Computed values

formula & space group & theory & remark & result \\
\hline
VMnCa$_2$O$_7$ & Cm & r2SCAN+U and HSE06 & signs depend on the cell's orientation & piezoelectric stress coefficient (e31) -0.06 C/m²; piezoelectric stress coefficient (e32) 0.04 C/m²; piezoelectric stress coefficient (e33) 0.02 C/m²; piezoelectric stress coefficient (e35) -0.03 C/m² \\
NiMgSrH$_4$ & P2$_1$3 & r2SCAN & signs depend on the cell's orientation & piezoelectric stress coefficient (e14) -0.19 C/m² \\
NiAsF & P21 & r2SCAN and PBEsol+U & signs depend on the cell's orientation & piezoelectric stress coefficient (e34) 0.00 C/m²; piezoelectric stress coefficient (e36) 0.00 C/m² \\
RbMnBr$_3$ (rubidium manganese bromide) & P6$_3$cm & r2SCAN+U+rVV10 and HSE06 & signs depend on the cell's orientation & piezoelectric stress coefficient (e15) -0.02 C/m²; piezoelectric stress coefficient (e31) 0.01 C/m²; piezoelectric stress coefficient (e33) -0.21 C/m² \\
CaBi2TiO6 & R3 & r2SCAN & signs depend on the cell's orientation & piezoelectric stress coefficient (e11) -0.57 C/m²; piezoelectric stress coefficient (e14) -1.39 C/m²; piezoelectric stress coefficient (e15) -1.80 C/m²; piezoelectric stress coefficient (e22) -2.29 C/m²; piezoelectric stress coefficient (e31) -2.36 C/m²; piezoelectric stress coefficient (e33) -2.59 C/m² \\
Ca$_2$TiO$_9$P$_2$ & Cc & r2SCAN & signs depend on the cell's orientation & piezoelectric stress coefficient (e11) -0.38 C/m²; piezoelectric stress coefficient (e12) -0.18 C/m²; piezoelectric stress coefficient (e13) -0.75 C/m²; piezoelectric stress coefficient (e15) -0.37 C/m²; piezoelectric stress coefficient (e24) -0.06 C/m²; piezoelectric stress coefficient (e26) 0.05 C/m² \\
InZnAgTe$_3$ & Cm & r2SCAN+rVV10 and r2SCAN & signs depend on the cell's orientation & piezoelectric stress coefficient (e31) -0.04 C/m²; piezoelectric stress coefficient (e32) 0.02 C/m²; piezoelectric stress coefficient (e33) -0.04 C/m²; piezoelectric stress coefficient (e35) -0.03 C/m² \\
ZrTe$_5$ (zirconium pentatelluride) & Cm & r2SCAN+rVV10 and r2SCAN & signs depend on the cell's orientation & piezoelectric stress coefficient (e31) 0.44 C/m²; piezoelectric stress coefficient (e32) 0.08 C/m²; piezoelectric stress coefficient (e33) 0.18 C/m²; piezoelectric stress coefficient (e35) -0.05 C/m² \\